First-principles data

GeAsSe(001) [Pnna] with a KBr(100) [Fm-3m] overlayer
functional: r2SCAN+rVV10 with HSE06 band edges
valence offset (film less substrate): -0.732 eV
conduction offset (film less substrate): 2.51 eV

B-type pentoxide-type Nb2O5(100)/Re(0001) interface
functional: r2SCAN+rVV10 with HSE06 band edges
electron barrier: 0.718 eV

Fm-3m Al(110) on F-43m SiGe(110), fit 2
functional: r2SCAN+rVV10
shortest distance across: 2.49 Å
interface dipole: -0.862 eV

LiI(100) [Fm-3m] with a GaSb(110) [F-43m] overlayer, fit 2
functional: r2SCAN+rVV10 with HSE06 band edges
valence offset (film less substrate): 2.20 eV
conduction offset (film less substrate): -2.14 eV

NaBr(100) [Fm-3m] with a SrF2(111) [Fm-3m] overlayer
functional: r2SCAN+rVV10 with HSE06 band edges
valence offset (film less substrate): -2.84 eV
conduction offset (film less substrate): 0.896 eV

monolayer In2Se3-oct stacked on monolayer PtSe2
functional: r2SCAN+rVV10 with HSE06 band edges
remark: this method failed a lab check: barrier for holes
hole barrier from the lower sheet into the upper: 0.941 eV

In0.3125Ga0.6875As0.25Sb0.75/Al0.75Ga0.25Sb on GaSb(001)
functional: HSE06 + spin-orbit coupling
electron barrier from the first layer into the second: 0.802 eV
hole barrier from the first layer into the second: 0.235 eV
calculated first layer's gap: 0.313 eV
calculated second layer's gap: 1.35 eV

TeO3(0001) [R-3c] with a MoSe2(0001) [P63/mmc] overlayer
functional: r2SCAN+rVV10 with HSE06 band edges
valence offset (film less substrate): 3.02 eV
conduction offset (film less substrate): 1.28 eV